| Crystal | Space group | Method | Remark | Highest-frequency Γ mode without LO–TO splitting [1/cm] |
|---|---|---|---|---|
| Cd2MgSSe2 | Immm, orthorhombic | PET-MAD-S 1.6 (machine-learned potential) | without LO-TO splitting | 229 |